When Cl on Cu's site in Cu in Fm-3m is calculated with PBEsol + defect scattering theory, the dilute-limit defect resistivity per at.% is 8.89 μΩ cm per at.%.

When the reaction [C6H6N]* + MoCl5 → Cl* + [C6H6N]MoCl4 at a full inhibitor layer of aniline (bound by aniline + OH* → C6H6N* + H2O; 2.7 per nm²), less one molecule per cell, on amorphous MoO3 with 4.1 OH per nm² (a model of molybdenum's native oxide) (1.46 nm² cell) is calculated with HSE06-D3(BJ)//r²SCAN+rVV10 (remark: not checked against measurements; a structure isn't fully relaxed; an inhibitor lifts off the surface, over an unknown barrier; from a constrained structure, not a true saddle; its electronic state is in doubt; one patch of a glass that a learned potential made), the transition-state level, with the zero of energy at the separated reactants is -0.93 eV and the surface reaction barrier starting from the adsorbed state is 0.95 eV.

When an H atom (neighbours Zn at 1.67 Å (which has 3 O), Zn at 1.70 Å (4 O); nearest O at 2.57 and 2.63 Å) at interstitial H (charge 0; as H on metal; nearest metals Zn at 1.7 Å, Zn at 1.7 Å, Zn at 3.3 Å, Ga at 3.4 Å and In at 3.5 Å) in amorphous indium gallium zinc oxide with an atomic ratio of In:Ga:Zn = 1:1:4 is calculated with HSE06 on r²SCAN geometries (remark: a learned potential made the glass; the structure isn't a minimum in HSE06; this form is never the stable one in HSE06), the atomic s spin population ρs in the PAW sphere is 0.157 electrons.

When substitutional defect B_S in an unsupported 2H-MoS2 sheet one monolayer thick is calculated with rev-vdW-DF2 (remark: not checked against measurements), the formation energy when neutral (from α-B and α-S) is 4.01 eV.

When a free-standing 1.13 nm thick (110) film of CoSi2 in Fm-3m, cubic (slab of 6 atomic layers, ordered F adlayer (5 atoms/nm²) on the top surface, 300 K, transport along [001]) is calculated with RPBE on rescaled r²SCAN geometries (remark: not checked against measurements), the conductance per unit width in the ballistic limit (Fermi energy shifted by -0.2 eV) is 5.31 G₀/nm, the conductance per unit width in the ballistic limit (Fermi energy shifted by -0.1 eV) is 4.87 G₀/nm, the conductance per unit width in the ballistic limit (Fermi energy shifted by +0.1 eV) is 5.73 G₀/nm and the conductance per unit width in the ballistic limit (Fermi energy shifted by +0.2 eV) is 5.42 G₀/nm.

When the reaction Si-O + NH3 → Si-NH2 + H-O of one molecule with one Si-O bond in methylated silica glass (SiCOH) with three Si atoms for every two methyl groups (simulation cell Si27C18O45H54) (molecule alongside, prior to cleavage of one 1.63 Å bond chosen for its low-lying saddle point, between the attacked Si (bonded to 4 O) and the leaving O (bonded to 2 Si, angle at O 126°)) is calculated with r²SCAN+rVV10 (remark: the glass is a bond-switching model), the atoms-in-molecules (AIM) charge on the Si undergoing attack is 3.26 e, the leaving O Bader charge is -1.64 e, the QTAIM charge of the molecule's N atom is -1.18 e and the net atomic charge of the transferred H from Bader analysis is 0.40 e.

When the gas-phase abstraction GaF3 + SiH3 → GaF2 + SiH3F is calculated with transition-state theory with Eckart tunneling on CCSD(T)//ωB97X-D3(BJ) (remark: this method's rates of abstraction were about tenfold off measurements; overstated, as the saddle lies below the reactants; its basis overbinds saddles with such heavy atoms, so the barrier is probably too low), the log10 of the bimolecular rate constant in cm³/(molecule·s) at 100 °C (high-pressure limit) is -9.8, the log10 of the bimolecular rate constant in cm³/(molecule·s) at 200 °C (high-pressure limit) is -10.3, the log10 of the bimolecular rate constant in cm³/(molecule·s) at 300 °C (high-pressure limit) is -10.7 and the log10 of the bimolecular rate constant in cm³/(molecule·s) at 400 °C (high-pressure limit) is -11.0.

When the reaction Mo(N(CH3)2)4* + O* → Mo(CH3NCH2)(N(CH3)2)3* + OH* on Mo(321) is calculated with RPBE//rev-vdW-DF2, the transition-state energy relative to the separately adsorbed reactants is 0.64 eV.

We ran DFT-r2SCAN on the Ga-H pair (Ga_Al–H_i) in alpha-Al2O3 (charge +1, C1 symmetry, atom: the defect's H, with 1 O as neighbours) and found that its on-site force constant along the stiffest axis (all other atoms fixed) is 35.6 eV/Å², its middle eigenvalue of the on-site force-constant matrix with all other atoms held fixed is 5.72 eV/Å², its on-site force constant along the softest direction (all other atoms fixed) is 2.40 eV/Å² and its ΔZPE (H − D, harmonic approximation) is 91 meV.

We ran HSE06 on r²SCAN+rVV10 geometries on a free-standing (011) slab of polar orthorhombic (Pca21) Hf0.5Zr0.5O2 with 8 cation layers (c as the polar axis, Hf layers alternating with Zr layers, 37 Å² surface cell with 1 H⁺ bound to the negative side and 1 OH⁻ to the positive side) (remark: not checked against measurements; sensitive to the arrangement of H) and found that its electron potential energy in vacuum outside the positive polar surface minus that outside the negative one is 1.43 eV.

We ran r²SCAN+rVV10 on vacancy-compensated Sr-doped Pca2₁ Hf0.5Zr0.5O2, Sr on 3.12% of cation sites and vacancies on 1.56% of O sites ((001) film, εxx = εyy = -2%, single SQS cell (Zr16Hf15SrO63)) and found that its cell volume divided by the number of cation sites is 32.87 Å3, its average polar anion displacement relative to the fluorite structure is 0.297 angstrom and its average in-plane normal stress, (σ1 + σ2)/2, tension positive is -9.5 GPa.

When the reaction HfCp(NMe2)3 → Hf(C5H5)(NMe2)2* + NMe2* (HfCp(NMe2)3 = (cyclopentadienyl)tris(dimethylamido)hafnium) at a full inhibitor layer of 1,2,4-triazole (bound by triazole → C2H3N3*; 3.8 per nm²) on bare ruthenium(0001) (surface cell area 1.57 nm², p = 10 Pa) is calculated with transition-state theory on optB88-vdW//r²SCAN+rVV10 (remark: not checked against measurements; a structure isn't fully relaxed; from a constrained structure, not a true saddle; the final products' energy is unknown; the inhibitors move aside, over an unknown barrier; with estimated vibrations), the log10 of the net rate per site in s⁻¹ at 150 °C, for this reaction in the absence of competing ones is -29.0, the log10 of the net rate per site in s⁻¹ at 250 °C, for this reaction in the absence of competing ones is -24.8 and the log10 of the net rate per site in s⁻¹ at 350 °C, for this reaction in the absence of competing ones is -21.9.

We ran DFT-r2SCAN on an O atom (bonded to 2 In and 2 Zn; 2.80 Å from the defect) at interstitial H (charge +1; as a hydroxyl; nearest metals Zn at 2.3 Å, Ga at 2.4 Å, Zn at 2.9 Å, Zn at 3.0 Å and In at 3.0 Å) in amorphous indium gallium zinc oxide with an atomic ratio of In:Ga:Zn = 2:1:1 (remark: such values missed their lab check; a learned potential made the glass; the structure isn't a minimum in HSE06) and found that its ¹⁷O quadrupole coupling constant (C_Q) is -1.87 MHz and its electric field gradient asymmetry parameter is 0.89.

We ran PBE0-D3(BJ)//ωB97X-D3(BJ) on the gas-phase dissociative ionization e⁻ + Htriaz → (CH3)2CHNNNH⁺ + iPr + 2 e⁻ (parent molecule: 1,3-diisopropyltriazene) and found that its thermochemical reaction threshold ΔE(0 K) is 10.14 eV.

We ran rev-vdW-DF2//r²SCAN+rVV10 on tricarbonyl(trimethylenemethane)ruthenium adsorbed on a full inhibitor layer of pivalic acid (bound by tBuCOOH → C5H9O2* + ½ H2; 3.9 per nm²), less one molecule per cell, on pristine TiN(100) (1.78 nm² surface unit cell) (remark: not checked against measurements) and found that its molecular adsorption energy (negative if bound) is -0.32 eV.

We ran PBEsol ΔSCF on HSE06 geometries on a C atom (bonded to 4 Si at 1.74 to 1.84 Å; 2.2 Å from the defect's centre; 1.8 Å into the 4H-SiC from the interface at the Si face (0001) of 4H-SiC) at a C dangling bond (backed by three Si, a C adatom over a second-layer C) (charge 0; spin moment 1 μB; 0.4 Å into the amorphous SiO2 from the interface at the Si face (0001) of 4H-SiC) in a stack of SiO2 on the {0001} faces of 4H-SiC (structural model 2) (remark: atoms' shifts narrowly missed their lab check; one small model of the interface; the mean of any spin-split line) and found that its C 1s core-level shift relative to the same atom in the defect-free structure is 0.31 eV.

When the reaction Mg(acac)2* → Mg vacancy + Mg(acac)2(g) at a top Mg atom (originally bonded to 5 F) on MgF2 surface with (110) orientation (surface unit cell of 1.58 nm²) is calculated with RPBE//r²SCAN+rVV10 (remark: not checked against measurements; a state may be metastable), the energy to desorb the etch product is 1.42 eV.

We ran rev-vdW-DF2//r²SCAN+rVV10 on the reaction C2H5O* → C2H4 + O* + H* at a full inhibitor layer of ethanol (bound by EtOH + OH* → C2H5O* + H2O; 3.4 per nm²) on amorphous WO3 with an OH density of 4.1 nm⁻², as a model of native W oxide (1.46 nm² surface unit cell) (remark: r2SCAN+rVV10 missed its lab check on layers' densities and losses; a lower path may exist; may be too low, as electrons probably enter the slab's coarsely sampled conduction band; one patch of a glass that a learned potential made) and found that its activation energy is 1.68 eV.

We ran DFT (LDA) on a rutile TiO2/HfO2 (001) superlattice (1 and 1 cation planes in turn, stress-free, space group Cmm2, the ideal rutile cell's axes a ≤ b, single domain at 0 K and fixed strain) (remark: the same calculation in r2SCAN+rVV10 missed its lab check; the cell is polar, so this may be a frozen ferroelectric's response; undoped rutile TiO2 comes out much too soft) and found that its dielectric constant perpendicular to the layers from a finite difference between ±1 MV/cm is 33.2, its polarization induced by 1 MV/cm (normal to the layers, in the stiffer sense) is 2.76 μC/cm², its energy density stored at 1 MV/cm (normal to the layers, in the stiffer sense) is 1.35 J/cm³, its polarization induced by 1 MV/cm (normal to the layers, in the softer sense) is 2.94 μC/cm² and its energy density stored at 1 MV/cm (normal to the layers, in the softer sense) is 1.48 J/cm³.

When the reaction CH* → C* + H* on Rh(111) is calculated with harmonic transition-state theory on rev-vdW-DF2 (remark: this method missed its lab check on barriers), the decadic logarithm of the forward rate coefficient in s⁻¹ at 200 °C is 3.4, the decadic logarithm of the forward rate coefficient in s⁻¹ at 300 °C is 5.2, the decadic logarithm of the forward rate coefficient in s⁻¹ at 400 °C is 6.4 and the base-10 logarithm of the per-site reverse rate constant in s⁻¹ at 300 °C and unit coverages is 6.9.

We ran DFT-r2SCAN on the As interstitial (As_i) in rutile SnO2 (most stable configuration on the diffusion path) (remark: depends on the cell's size; a rival form or path lies close; not checked against measurements) and found that its charge-state +3 relaxation volume, Fermi level pinned to the valence band edge is 17.0 Å3 and its trace of the relaxation volume tensor for q = +3, EF at the CBM is 42.7 Å3.

When an O atom (bonded to 2 In and 2 Zn; 3.21 Å from the defect) at an O vacancy holding one H (charge -1; as H on metal; the missing O was bonded to 3 In and 1 Zn; nearest metals In at 1.9 Å, Zn at 2.3 Å, In at 2.3 Å, In at 2.5 Å and In at 3.7 Å) in amorphous indium gallium zinc oxide with an atomic ratio of In:Ga:Zn = 5:1:3 is calculated with DFT-r2SCAN (remark: not checked against measurements; a learned potential made the glass; it may ionize in a larger cell; metals trap two of the electrons, and in HSE06 such forms are almost never as stable as charge +1; without the cell's charged background, about 0.2 eV higher per unit of positive charge; with the core hole its sign may differ), the initial-state chemical shift of the O 1s binding energy from its mean in the defect-free film is -0.11 eV and the O 1s BE shift (initial state only, same atom, defective minus pristine) is -0.18 eV.

We ran RPBE//r²SCAN+rVV10 on the etch step (*N)3SiF + HCl(g) → (*N)2SiClF + *NH (HCl breaking the Si-N back bond) on amorphous Si3N4 surface with 4.3 F/nm² and 4.3 NH/nm² (at the silicon atom that originally has one 1.58 Å Si-F bond and 1.73, 1.77 and 1.80 Å Si-N bonds, losing the 1.77 Å bond, 1.16 nm² per cell) (remark: r2SCAN+rVV10 missed its lab check on barriers; a higher saddle may lie on the way; its edge-sharing tetrahedra may be unusually reactive; one patch of a glass that a learned potential made; one site of one small amorphous model; the saddle covers only a later part of the step; the saddle covers only part of the step; the surface is metastable, as it has a lower form) and found that its activation energy of the reverse reaction is 0.31 eV.

When dissociative ionization of gaseous HOCO into C(OH) + O⁺ + 2 e⁻ by electron impact (parent molecule: hydroxyformyl radical) is calculated with B2GP-PLYP-D3(BJ)//ωB97X-D3(BJ) (remark: not checked against measurements), the thermochemical reaction threshold ΔE(0 K) is 20.21 eV.